Simulation summary

At the DFT-PBEsol level, Pb3 S2 Se1 [Cmcm] shows a compression modulus of 57 GPa.